[TPSS] InAl₃Cd₂O₈ [No. 166] (remark: doubtful: it includes the strain energy of another functional's geometry): formation energy from the elements = -2.2 eV/atom